r2SCAN+rVV10 predicts that Ti2PtS2Se4 [P3m1] (on the lattice of Sn2PtS2Se4) (remark: without LO-TO splitting) has a maximum zone-center phonon frequency (no LO-TO splitting) of 311 1/cm.
GGA-PBEsol predicts that Cu$_{2}$MgSr [#166] (remark: without LO-TO splitting) has a maximum zone-center phonon frequency (no LO-TO splitting) of 305 1/cm.
r²SCAN predicts that scandium disilicide [#11] (lattice fixed to that of TiSi$_{2}$) (remark: without LO-TO splitting) has a maximum zone-center phonon frequency (no LO-TO splitting) of 506 1/cm.
PET-OMat-S (machine-learned potential) predicts that Cr$_{3}$N [#182] (remark: without LO-TO splitting) has a maximum zone-center phonon frequency (no LO-TO splitting) of 645 1/cm.